Calculations on AlNaAsI (space group Fmmm, orthorhombic) with DFT-PBEsol yield a computed direct band gap of 1.296 eV.
With DFT (r2SCAN), we obtain for Sc2S2Se (space group I-4m2) (at 3 GPa) a computed direct band gap of 0.712 eV.
With DFT (r2SCAN), we obtain for a nanosheet of ordered Hf0.5Zr0.5Se2 (+3% in-plane biaxial strain) a computed direct band gap of 1.190 eV.
Calculations on Ga4NP3 (space group P-4m2, tetragonal) with PBE0@PBE yield a computed direct band gap of 1.921 eV.